Calculated properties

* amorphous multicomponent oxide with In, Ga and Zn cations in a mole ratio of 1:2:1, Ga atom (bonded to 4 O; 3.88 Å from the defect) at interstitial H (charge -1; as H on metal; nearest metals In at 1.7 Å, Ga at 2.5 Å, Ga at 3.1 Å, Ga at 3.1 Å and In at 3.2 Å): r²SCAN (remark: not checked against measurements; a learned potential made the glass; usually not the lowest form at this charge; without the cell's charged background, about 0.2 eV higher per unit of positive charge; with the core hole its sign may differ) ΔEB(Ga 1s, initial state) with respect to the pristine-film Ga average -0.14 eV, defect-induced initial-state shift in the Ga 1s binding energy of the same atom -0.03 eV
* amorphous Ga-Zn oxide (Ga:Zn = 2:1), Ga atom (bonded to 4 O; 3.13 Å from the defect) at interstitial H (charge +1; as a hydroxyl; nearest metals Ga at 2.4 Å, Zn at 2.5 Å, Ga at 2.6 Å, Ga at 3.0 Å and Ga at 3.1 Å): r²SCAN (remark: not checked against measurements; a learned potential made the glass; without the cell's charged background, about 0.2 eV higher per unit of positive charge; with the core hole its sign may differ) ΔEB(Ga 1s, initial state) with respect to the pristine-film Ga average -0.13 eV, defect-induced initial-state shift in the Ga 1s binding energy of the same atom 0.22 eV
* Ga-Zn-O in the amorphous phase (Ga:Zn at. ratio 5:1), Ga atom (bonded to 5 O; 2.56 Å from the defect) at interstitial H (charge +1; as a hydroxyl; nearest metals Ga at 2.4 Å, Zn at 2.5 Å, Zn at 2.5 Å, Ga at 2.6 Å and Ga at 2.8 Å): r²SCAN (remark: not checked against measurements; a learned potential made the glass; without the cell's charged background, about 0.2 eV higher per unit of positive charge; with the core hole its sign may differ) ΔEB(Ga 1s, initial state) with respect to the pristine-film Ga average 0.20 eV, defect-induced initial-state shift in the Ga 1s binding energy of the same atom 0.09 eV
* amorphous In-Ga oxide (In:Ga = 1:5), Ga atom (bonded to 5 O; to 4 O without the defect; 2.64 Å from the defect) at interstitial H (charge -1; as a hydroxyl; nearest metals Ga at 2.4 Å, In at 2.6 Å, Ga at 2.6 Å, Ga at 2.9 Å and In at 3.2 Å): r²SCAN (remark: not checked against measurements; a learned potential made the glass; metals trap two of the electrons, and in HSE06 such forms are almost never as stable as charge +1; includes a lasting rearrangement of the glass; without the cell's charged background, about 0.2 eV higher per unit of positive charge; with the core hole its sign may differ) ΔEB(Ga 1s, initial state) with respect to the pristine-film Ga average -0.01 eV, defect-induced initial-state shift in the Ga 1s binding energy of the same atom 0.32 eV
* Ga-Zn-O in the amorphous phase (Ga:Zn at. ratio 1:1), Ga atom (bonded to 4 O; 3.20 Å from the defect) at interstitial H (charge +1; as a hydroxyl; nearest metals Ga at 2.4 Å, Zn at 2.6 Å, Ga at 3.2 Å, Zn at 3.4 Å and Zn at 3.6 Å): r²SCAN (remark: not checked against measurements; a learned potential made the glass; includes a lasting rearrangement of the glass; without the cell's charged background, about 0.2 eV higher per unit of positive charge; with the core hole its sign may differ) ΔEB(Ga 1s, initial state) with respect to the pristine-film Ga average -0.25 eV, defect-induced initial-state shift in the Ga 1s binding energy of the same atom 0.01 eV
* amorphous multicomponent oxide with In, Ga and Zn cations in a mole ratio of 3:2:1, Ga atom (bonded to 4 O; 3.69 Å from the defect) at interstitial H (charge -1; as a hydroxyl; nearest metals In at 2.6 Å, Zn at 2.6 Å, In at 2.7 Å, Ga at 2.8 Å and Ga at 3.0 Å): r²SCAN (remark: not checked against measurements; a learned potential made the glass; it may ionize in a larger cell; metals trap two of the electrons, and in HSE06 such forms are almost never as stable as charge +1; without the cell's charged background, about 0.2 eV higher per unit of positive charge; with the core hole its sign may differ) ΔEB(Ga 1s, initial state) with respect to the pristine-film Ga average -0.08 eV, defect-induced initial-state shift in the Ga 1s binding energy of the same atom -0.01 eV
* amorphous In-Ga-Zn oxide (In:Ga:Zn = 2:1:2), Ga atom (bonded to 4 O; 3.51 Å from the defect) at an O vacancy (charge +2; the missing O was bonded to 2 In, 1 Ga and 1 Zn; nearest metals Ga at 1.6 Å, Zn at 1.9 Å, In at 2.5 Å, In at 2.7 Å and In at 3.3 Å): r²SCAN (remark: not checked against measurements; a learned potential made the glass; includes a lasting rearrangement of the glass; without the cell's charged background, about 0.2 eV higher per unit of positive charge; with the core hole its sign may differ) ΔEB(Ga 1s, initial state) with respect to the pristine-film Ga average 0.16 eV, defect-induced initial-state shift in the Ga 1s binding energy of the same atom 0.05 eV
* amorphous In-Ga-Zn oxide (In:Ga:Zn = 1:3:2), Ga atom (bonded to 4 O; 3.56 Å from the defect) at interstitial H (charge +1; as a hydroxyl; nearest metals Zn at 2.3 Å, In at 2.6 Å, Ga at 2.8 Å, Zn at 2.9 Å and Ga at 2.9 Å): r²SCAN (remark: not checked against measurements; a learned potential made the glass; includes a lasting rearrangement of the glass; without the cell's charged background, about 0.2 eV higher per unit of positive charge; with the core hole its sign may differ) ΔEB(Ga 1s, initial state) with respect to the pristine-film Ga average -0.23 eV, defect-induced initial-state shift in the Ga 1s binding energy of the same atom -0.14 eV
* amorphous In-Ga oxide (In:Ga = 3:1), Ga atom (bonded to 5 O; to 6 O without the defect; 2.16 Å from the defect) at an O vacancy holding two H (charge 0; as two H on metals; the missing O was bonded to 3 In and 1 Ga; nearest metals In at 2.1 Å, Ga at 2.2 Å, In at 2.3 Å, In at 2.4 Å and In at 3.3 Å): r²SCAN (remark: not checked against measurements; a learned potential made the glass; with the core hole its sign may differ) ΔEB(Ga 1s, initial state) with respect to the pristine-film Ga average -0.09 eV, defect-induced initial-state shift in the Ga 1s binding energy of the same atom 0.43 eV
* a-Ga₂O₃, Ga atom (bonded to 4 O; 3.15 Å from the defect) at an O vacancy (charge +2; the missing O was bonded to 3 Ga; nearest metals Ga at 1.9 Å, Ga at 1.9 Å, Ga at 2.0 Å, Ga at 3.1 Å and Ga at 3.2 Å): r²SCAN (remark: not checked against measurements; a learned potential made the glass; without the cell's charged background, about 0.2 eV higher per unit of positive charge; with the core hole its sign may differ) ΔEB(Ga 1s, initial state) with respect to the pristine-film Ga average -0.06 eV, defect-induced initial-state shift in the Ga 1s binding energy of the same atom 0.04 eV
* amorphous multicomponent oxide with In, Ga and Zn cations in a mole ratio of 2:3:1, Ga atom (bonded to 4 O; 2.97 Å from the defect) at interstitial H (charge -1; as H on metal; nearest metals In at 1.9 Å, In at 1.9 Å, In at 2.8 Å, Ga at 3.0 Å and Ga at 3.1 Å): r²SCAN (remark: not checked against measurements; a learned potential made the glass; usually not the lowest form at this charge; includes a lasting rearrangement of the glass; without the cell's charged background, about 0.2 eV higher per unit of positive charge; with the core hole its sign may differ) ΔEB(Ga 1s, initial state) with respect to the pristine-film Ga average 0.01 eV, defect-induced initial-state shift in the Ga 1s binding energy of the same atom 0.02 eV
* amorphous In-Ga-Zn oxide (In:Ga:Zn = 2:1:3), Ga atom (bonded to 4 O; 2.77 Å from the defect) at interstitial H (charge +1; as a hydroxyl; nearest metals Zn at 2.3 Å, Zn at 2.5 Å, Zn at 2.5 Å, Zn at 2.6 Å and Ga at 2.8 Å): r²SCAN (remark: not checked against measurements; a learned potential made the glass; without the cell's charged background, about 0.2 eV higher per unit of positive charge; with the core hole its sign may differ) ΔEB(Ga 1s, initial state) with respect to the pristine-film Ga average -0.04 eV, defect-induced initial-state shift in the Ga 1s binding energy of the same atom 0.12 eV